DFT results

Compound; Symmetry; Case; Theory; Remark; Surface energy [J/m2]
PtZnSn₂; P3̄m1; (101̄0) slab, film thickness 15.2 Å; DFT-PBEsol; doubtful: it includes the strain energy of another functional's geometry; 0.79